{"formula": "amorphous SiO2 surface with an OH density of 4.1 nm⁻²", "case": "(cyclopentadienyl)tris(dimethylamido)hafnium adsorbed on a full inhibitor layer of bis(dimethylamino)dimethylsilane (bound by SiMe2(NMe2)2 + H* → SiC4H12N* + C2H7N; 2.1 per nm²), 10 Pa gas pressure, 1.45 nm² cell", "xc": "transition-state theory on optB88-vdW//r2SCAN+rVV10", "remark": "not checked against measurements; one patch of a glass that a learned potential made; the slab has a lower form; with estimated vibrations", "log10 of the equilibrium fractional coverage by the intact molecule, ignoring reactions (250 °C)": -5.3}
{"formula": "HfO2/SiO2 bilayer on (001)-oriented Si0.75Ge0.25 epitaxially strained to the Si lattice", "case": "Si atom (bonded to 2 Si at 2.34 Å and 2 Ge at 2.38 to 2.39 Å; 3.3 Å from the defect's centre; 7.2 Å into the Si0.75Ge0.25 from the Si0.75Ge0.25/SiO2 interface at the channel's upper face) at interstitial H (charge +1; 6.6 Å into the Si0.75Ge0.25 from the Si0.75Ge0.25/SiO2 interface at the channel's lower face) in a stack", "xc": "HSE06 hybrid DFT", "remark": "one small model of the interface; the alloy is an ordered stand-in", "intrinsic-atomic-orbital (IAO) charge of Si (ground state) [e]": 0.03}
{"formula": "amorphous MoO3 with 4.1 OH per nm² (a model of molybdenum's native oxide)", "case": "reaction O-H* + HfCl4 → O-HfCl3* + HCl at a full inhibitor layer of (dimethylamino)trimethylsilane (bound by SiMe3(NMe2) + H* → SiC3H9* + C2H7N; 2.7 per nm²), 1.46 nm² cell, gas at 10 Pa", "xc": "transition-state theory on HSE06-D3(BJ)//r2SCAN+rVV10", "remark": "not checked against measurements; a surface atom is drawn up, over an unknown barrier; from a constrained structure, not a true saddle; one patch of a glass that a learned potential made; the products lie above the transition state; with estimated vibrations", "log10 of the net rate per site in s⁻¹, ignoring competing reactions (150 °C)": 2.0, "log10 of the net rate per site in s⁻¹, ignoring competing reactions (250 °C)": 2.1, "log10 of the net rate per site in s⁻¹, ignoring competing reactions (350 °C)": 2.1}
{"formula": "a free-standing (101) film of 6 cation layers cut from polar orthorhombic (Pca21) Hf0.5Zr0.5O2", "case": "polar axis c, Hf and Zr in alternate planes, with 1 × (OH⁻ added on the positive face and H⁺ added on the negative face) per 37 Å² cell", "xc": "LDA on r2SCAN+rVV10 geometries", "remark": "not checked against measurements; sensitive to the arrangement of H", "vacuum level at the polarization's positive face minus that at its negative face [eV]": -0.02}
{"formula": "dimerized Si(100)-(2×1) slab bearing one OH per dimer along one side of the row and one H per dimer along the other", "case": "reaction Si-H* + SiMe3(NMe2) → Si-SiMe3* + HNMe2 (SiMe3(NMe2) = (dimethylamino)trimethylsilane), surface cell area 1.18 nm²", "xc": "HSE06-D3(BJ)//r2SCAN+rVV10", "remark": "not checked against measurements", "reaction energy (from the separated reactants to the adsorbed products) [eV]": -0.47, "reaction energy (from the separated reactants to the separated products) [eV]": -0.15, "desorption energy of the gaseous product [eV]": 0.32}
{"formula": "transfer of NO from adsorbed Co(NO) to the Co(0001) surface, leaving a Co adatom", "xc": "harmonic transition-state theory on r2SCAN+rVV10//rev-vdW-DF2", "remark": "the same calculation in rev-vdW-DF2 missed its lab check on barriers", "log10 of the backward rate constant in s⁻¹ (300 °C, per site at unit coverages)": 11.4}
{"formula": "the reaction Ni(CH3NC(CH3)NCH2)* → Ni* + CH3NC(CH3)NCH2* on Ni(111)", "xc": "harmonic transition-state theory on r2SCAN+rVV10//rev-vdW-DF2", "remark": "the same calculation in rev-vdW-DF2 missed its lab check on barriers", "log10 of the forward rate constant in s⁻¹ (200 °C)": 8.7, "log10 of the forward rate constant in s⁻¹ (300 °C)": 9.3, "log10 of the forward rate constant in s⁻¹ (400 °C)": 9.8, "log10 of the backward rate constant in s⁻¹ (300 °C, per site at unit coverages)": 11.0}
{"formula": "SiMe2(NMe2)2 adsorbed on fluorinated monoclinic ZrO2(-111), with 18.0 F per nm²", "case": "coverage 0.75 × 10¹⁴ cm⁻², molecular state", "xc": "r2SCAN+rVV10", "remark": "not checked against measurements; the surface is metastable, as it has a lower form; a bond of the surface opens", "adsorption energy (negative if bound) [eV]": -1.81}
{"formula": "amorphous HfO2 with 6.7 OH per nm²", "case": "reaction O-H* + SiMe3(NHSiMe3) → O-SiMe3* + SiMe3(NH2) (SiMe3(NHSiMe3) = hexamethyldisilazane), 1.19 nm² cell, gas at 10 Pa", "xc": "transition-state theory on ωB97M-V//r2SCAN+rVV10", "remark": "r2SCAN+rVV10 missed its lab check on sticking probabilities; a lower path may exist; one patch of a glass that a learned potential made", "log10 of the net rate per site in s⁻¹, ignoring competing reactions (150 °C)": -2.9, "log10 of the net rate per site in s⁻¹, ignoring competing reactions (250 °C)": -3.0, "log10 of the net rate per site in s⁻¹, ignoring competing reactions (350 °C)": -3.1, "log10 of the net rate per site in s⁻¹, ignoring competing reactions (450 °C)": -3.1}
{"formula": "AlN", "sg": "P63mc", "case": "I2 stacking fault on (0001), with 2×10²⁰ free holes per cm³", "xc": "r2SCAN meta-GGA", "remark": "not checked against measurements", "fault energy [mJ/m²]": 209}
{"formula": "bare ruthenium(0001)", "case": "reaction Ru(dmpd)2 → C14H21Ru* + H* (by C-H scission; Ru(dmpd)2 = bis(2,4-dimethylpentadienyl)ruthenium) at a full inhibitor layer of bis(dimethylamino)dimethylsilane (bound by SiMe2(NMe2)2 → SiC6H17N2* + ½ H2; 1.9 per nm²), less one molecule per cell,, 10 Pa gas pressure, 1.57 nm² cell", "xc": "transition-state theory on r2SCAN+rVV10", "remark": "not checked against measurements; a higher saddle may lie on the way; a spectator ligand has slipped on or left its metal; an unconfirmed saddle; the inhibitors move aside, over an unknown barrier; with estimated vibrations", "log10 of the reverse rate constant in s⁻¹ (250 °C)": 8.8, "log10 of the reaction probability per collision (250 °C)": 0.0}
{"formula": "4H-SiC", "case": "arsenic-oxygen pair (As_Si–O_i), 4H polytype, charge -1, on the Si site with 4 C at 1.88 to 1.89 Å, atom: O with 3 Si at 1.73 to 1.74 Å, part of the defect", "xc": "r2SCAN ΔSCF", "remark": "such values missed their lab check", "core-level O 1s binding-energy shift (relative to O on C's site at charge +2) [eV]": -5.00, "initial-state part of the O 1s shift (relative to O on C's site at charge +2) [eV]": -5.87, "final-state (screening) part of the O 1s shift (relative to O on C's site at charge +2) [eV]": 0.87}
{"formula": "polar dissociation of an isolated TeCl(SH) molecule to TeCl⁺ and SH⁻ by electron impact", "xc": "PBE0-D3(BJ)//ωB97X-D3(BJ)", "remark": "not checked against measurements", "thermochemical threshold energy at 0 K [eV]": 8.92}
{"formula": "amorphous In-Ga-Zn oxide (In:Ga:Zn = 2:1:1)", "case": "14 O atoms (those within 4 Å of the defect) at an O vacancy holding one H (charge -1; as H on metal; the missing O was bonded to 1 In, 1 Ga and 1 Zn; nearest metals Zn at 1.9 Å, In at 2.2 Å, Ga at 2.4 Å, Ga at 3.0 Å and Ga at 3.4 Å)", "xc": "r2SCAN meta-GGA", "remark": "not checked against measurements; a learned potential made the glass; metals trap two of the electrons, and in HSE06 such forms are almost never as stable as charge +1; includes a lasting rearrangement of the glass; without the cell's charged background, about 0.2 eV higher per unit of positive charge", "mean initial-state O 1s binding-energy shift (relative to the same atoms without the defect) [eV]": -0.17}
{"formula": "CpH adsorbed on Al-terminated θ-CuAl2(001)", "xc": "rev-vdW-DF2", "remark": "this method missed its lab check on binding energies", "harmonic free energy of adsorption at 10 Pa (200 °C) [eV]": -0.16, "harmonic free energy of adsorption at 10 Pa (300 °C) [eV]": 0.12, "harmonic free energy of adsorption at 10 Pa (400 °C) [eV]": 0.39}
{"formula": "zinc-blende InP", "sg": "F-43m", "case": "Sn on P's site", "xc": "HSE06 hybrid DFT", "remark": "not checked against measurements", "zero phonon line (electron capture at charge 0) [eV]": 0.83, "relaxation energy (electron capture at charge 0) [eV]": 0.29, "mean phonon energy (electron capture at charge 0) [meV]": 24, "lower bound on the Huang Rhys factor (electron capture at charge 0)": 11.9, "classical barrier to nonradiative capture (electron capture at charge 0) [eV]": 0.26, "emission peak if radiative (electron capture at charge 0) [eV]": 0.54}
{"formula": "the reaction Al(N(CH3)2)(Cp)* → Al(Cp)* + N(CH3)2* on Al-terminated RuAl(100)", "xc": "RPBE//rev-vdW-DF2", "remark": "this method puts whole depositions too far uphill", "reaction energy (each species adsorbed separately) [eV]": 0.37}
{"formula": "gaseous ZrCp2Me2", "xc": "PBE0-D3(BJ)", "shortest Zr-C distance (centre to ligand) [Å]": 2.268, "longest Zr-C distance (centre to ligand) [Å]": 2.544, "intrinsic atomic orbital charge on the central Zr [e]": 1.31, "Bader charge on the central Zr [e]": 2.10}
{"formula": "gas-phase EI fragmentation B(NH2) + e⁻ → [NH2]⁺ + B + 2e⁻", "xc": "B2GP-PLYP-D3(BJ)//ωB97X-D3(BJ)", "remark": "not checked against measurements", "thermochemical threshold energy at 0 K [eV]": 16.59}
{"formula": "Al vacancy on Al/Y-terminated D019 Al3Y(10-10)", "case": "unreconstructed, termination with the lowest surface energy", "xc": "GGA-PBEsol", "remark": "the same calculation in r2SCAN missed its lab check on pure metals' adatoms; a lower path may exist", "migration barrier (across [001]) [eV]": 2.57, "activation energy of diffusion, formation plus migration (across [001], stoichiometric crystal at 300 °C) [eV]": 3.67, "migration barrier counted from the lowest metastable state on its path (across [001]) [eV]": 1.98}
{"formula": "atomic fluorine adsorbed on the Al–Ir-terminated (110) surface of IrAl", "case": "F adlayer at 9.8 at./nm² (5 at./cell), energetically preferred site of the most weakly held atom, rest of the layer still on the surface", "xc": "rev-vdW-DF2", "remark": "the layer reconstructs the surface, and other reconstructions may be lower", "height of F above the clean surface's top atoms [Å]": 1.48, "distance from F to the nearest Al [Å]": 1.78, "distance from F to the nearest other F of the layer [Å]": 2.65, "Bader charge of F [e]": -0.79}
{"formula": "YAG (Y3Al5O12)", "sg": "Ia-3d", "case": "interstitial B", "xc": "HSE06 hybrid DFT", "remark": "a lower state may be missing; a charge may not be stable; the host's gap may be too narrow; this method missed its lab check", "transition level above valence band (+1/0) [eV]": 5.39, "transition level below conduction band (+1/0) [eV]": 0.90, "transition level above valence band (0/-1) [eV]": 5.61, "transition level below conduction band (0/-1) [eV]": 0.68}
{"formula": "Cu2SrGe2", "sg": "I4/mmm, No. 139", "case": "r2SCAN lattice parameters and atomic positions", "xc": "LAK + Boltzmann transport with a constant mean free path", "remark": "the same calculation in r2SCAN missed its lab check", "apparent carrier density from the size of the mean Hall coefficient at 295 K [×10²² cm⁻³]": 9.63, "Hall mobility at 295 K per nm of mean free path [cm²/(V s)]": 0.499}
{"formula": "ZnCdPt2", "sg": "P4/mmm, No. 123", "case": "r2SCAN lattice parameters and atomic positions", "xc": "LAK + Boltzmann transport with a constant mean free path", "remark": "not checked against measurements", "transverse orbital magnetoresistance Δρ/ρ (averaged over three axes, with field times mean free path at 100 T nm) [%]": 0.66, "transverse orbital magnetoresistance Δρ/ρ (averaged over three axes, with field times mean free path at 1000 T nm) [%]": 22, "longitudinal orbital magnetoresistance Δρ/ρ (averaged over three axes, with field times mean free path at 100 T nm) [%]": 0.16, "longitudinal orbital magnetoresistance Δρ/ρ (averaged over three axes, with field times mean free path at 1000 T nm) [%]": 2.2}
{"formula": "bare anatase TiO2(101)", "case": "ligand transfer O* + NbF5 → O-NbF4* + F*, which hands F to a top Ti atom (originally bonded to 5 O), 1.55 nm² supercell", "xc": "RPBE//r2SCAN+rVV10", "remark": "not checked against measurements", "adsorption energy before reaction (negative if bound) [eV]": -0.60, "reaction energy (from the separated reactants to the product) [eV]": -0.35, "reaction energy (from the separated reactants to the product, at the best site found) [eV]": -0.18}
{"formula": "isolated neutral Si–Rh atom pair", "case": "lowest-lying state found, classical elastic scattering, repulsive part of the interaction, vs. relative kinetic energy", "xc": "scalar-relativistic Hartree-Fock", "remark": "not checked against measurements", "momentum-transfer cross section (at 100 eV) [Å²]": 3.63, "momentum-transfer cross section (at 300 eV) [Å²]": 2.25, "momentum-transfer cross section (at 1000 eV) [Å²]": 1.13, "momentum-transfer cross section (at 3000 eV) [Å²]": 0.546}
{"formula": "substitutional nitrogen impurity (N_O) in low-density (5.53 g cm⁻³) amorphous InGaZnO4", "case": "n-type limit (E_F at the CBM), chemical potentials set by ½N2 and ½O2, original first shell of the O site: Zn at 1.96 Å, In at 2.05 and 2.07 Å", "xc": "HISS", "remark": "a learned potential made the glass; not checked against measurements, and a related check on crystals missed; a single hole may be bound too weakly; one site in one model", "formation energy (charge 0) [eV]": 4.47}
{"formula": "reaction Al(iPr-amd)(CH3)* → Al(iPr-amd)* + CH3* on Al/Co-terminated CoAl(110)", "case": "iPr-amd: N,N'-diisopropylacetamidinate", "xc": "rev-vdW-DF2", "remark": "this method missed its lab check; no saddle, as the path falls straight to the products", "energy of the proposed path's top above the adsorbed reactant [eV]": 0.12}
{"formula": "TaSi2", "sg": "P6222, No. 180", "case": "tantalum vacancy", "xc": "PBEsol + dilute-defect thermodynamics with r2SCAN vibrations", "remark": "the same calculation in r2SCAN missed its lab check on diffusion in compounds", "log10 of the equilibrium concentration per lattice site at 400 °C (stoichiometric crystal)": -15.5, "log10 of the equilibrium concentration per lattice site at 400 °C (0.2 at.% excess Si)": -2.7, "log10 of the equilibrium concentration per lattice site at 400 °C (0.2 at.% excess Ta)": -28.6}
{"formula": "perovskite SrTiO3 with 1 Y for Ti and 1 Nb for Ti in 4 formula units", "case": "lowest arrangement found, stress-free, space group P1", "xc": "r2SCAN+rVV10", "remark": "not checked against measurements", "mean bond length of Sr [Å]": 2.703, "shortest bond of Sr [Å]": 2.495, "effective coordination number of Sr": 9.1, "largest displacement of Sr from its ideal site [Å]": 0.23, "mean bond length of Ti [Å]": 1.934, "shortest bond of Ti [Å]": 1.862}
{"formula": "cuprite Cu2O", "case": "copper-site cobalt, at the chemical-potential limit giving the lowest formation energy, Δμ(Co) = -1.34 eV, Δμ(Cu) = 0 eV (elemental references)", "xc": "r2SCAN with HSE06 band edges", "remark": "not checked against measurements", "formation energy with Fermi level at valence band top (charge +1) [eV]": 0.83, "formation energy with Fermi level at valence band top (charge 0) [eV]": 1.62, "formation energy with Fermi level in mid gap [eV]": 1.62}
{"formula": "amorphous Ga-Zn oxide (Ga:Zn = 1:2)", "case": "Zn atom (bonded to 4 O; 3.02 Å from the defect) at an O vacancy holding two H (charge 0; as two H on metals; the missing O was bonded to 1 Ga and 3 Zn; nearest metals Zn at 1.6 Å, Ga at 1.9 Å, Zn at 1.9 Å, Zn at 3.0 Å and Zn at 3.2 Å)", "xc": "r2SCAN meta-GGA", "remark": "not checked against measurements; a learned potential made the glass; with the core hole its sign may differ", "initial-state Zn 1s binding-energy shift (relative to its element's mean in the defect-free film) [eV]": 0.34, "initial-state Zn 1s binding-energy shift (relative to the same atom without the defect) [eV]": 0.07}